Computed values

compound	case	functional	remark	result
wurtzite GaN doped with 4.17% Gd on the cation sites	zero stress, single Ga46Gd2N48 SQS, lowest-energy unconstrained switching path found, 48 f.u. reversed	PBEsol	not checked against measurements	ferroelectric switching barrier 104.6 meV per formula unit
gaseous C5F9 (SMILES F[C]1C(F)(F)C(F)(F)C(F)(F)C1(F)F)	-	ωB97M-V//ωB97X-D3(BJ)	not checked against measurements	adiabatic electron affinity (EA_a) 3.15 eV
a-SiO2 (4.1 OH/nm²)	N atom (in a molecule with no bond to the surface; bonded to C and N; accepting an H bond from O) of intact adsorbed 1,2,4-triazole, coverage 0.69 × 10¹⁴ cm⁻²	HSE06 ΔSCF on r2SCAN+rVV10 geometries	not checked against measurements; one small patch, and a learned potential made the glass; the surface is metastable, as it has a lower form	core-level N 1s binding-energy shift (relative to N bonded to C and N in gaseous triazole) 0.16 eV
GeO2 on Ge(110)	Ge atom (bonded to 3 O at 1.75 to 1.78 Å and 1 Ge at 2.44 Å; 0.9 Å into the amorphous GeO2 from the interface) in a stack	PBEsol ΔSCF on HSE06 geometries	atoms' shifts narrowly missed their lab check; one small model of the interface; includes this model's interface dipole	EB − ⟨EB⟩ for Ge 2p (average taken inside the Ge layer) 1.12 eV; initial-state contribution to the Ge 2p core-level shift relative to the mean line inside the Ge 0.10 eV; screening contribution to the Ge 2p binding energy shift relative to the average in the interior of the Ge layer 1.02 eV
polar o-ZrO2 co-doped on the cation sublattice with Lu (12.5%) and Ta (12.5%)	σ = 0, Zr24Lu4Ta4O64 SQS (one configuration), monodomain, direction 1 = longest axis, direction 3 = +P defined from the fluorite structure	r2SCAN+rVV10	not checked against measurements	elastic modulus C11 354 GPa; elastic modulus C22 378 GPa; elastic modulus C33 362 GPa; elastic modulus C23 123 GPa; elastic modulus C13 103 GPa; elastic modulus C12 138 GPa
regular Si–O bond near the interface between amorphous SiO2 and amorphous La2O3 on top of it	2.7 Å into the amorphous SiO2 from interface 1, total charge 0, reaction: Si-O + a free H atom → Si• + H-O	LC-ωPBE	one path at one site in one model; an end point may not be fully relaxed; may include a change elsewhere in the stack; more than one step, with one saddle converged; not checked against measurements	energy of the transition state relative to the neutral site alone and a free H atom 0.36 eV
tetragonal rutile SnO2	carbon replacing oxygen (CO), charge -1, spin 1/2, about C2v symmetry, nucleus: O with 3 Sn at 2.07 Å, 3.42 Å from the atom with the most spin, mean of 2 alike	HSE06	-	¹⁷O isotropic hyperfine coupling constant -1.93 MHz; anisotropic ¹⁷O hyperfine coupling constant b (A∥ = a + 2b) -1.22 MHz; ¹⁷O NQCC 6.57 MHz; EFG asymmetry (Vxx − Vyy)/Vzz 0.09; spin-up minus spin-down electron count in the atom's Voronoi cell 0.009 electrons; p-orbital spin population in the atom's PAW sphere 0.004 electrons
pseudomorphic Pd on Cu(110)	-	r2SCAN+rVV10	-	biaxial misfit strain relative to the film's own fcc (110) plane (tensile positive) -8.5 %